Calculations on PhMe adsorbed on Mo(110) with r2SCAN+rVV10//rev-vdW-DF2 (remark: the same calculation in rev-vdW-DF2 missed its lab check on binding energies) yield a harmonic Gibbs free energy of adsorption at 10 Pa and 200 °C of -1.51 eV, a harmonic Gibbs free energy of adsorption at 10 Pa and 300 °C of -1.22 eV and a harmonic Gibbs free energy of adsorption at 10 Pa and 400 °C of -0.93 eV.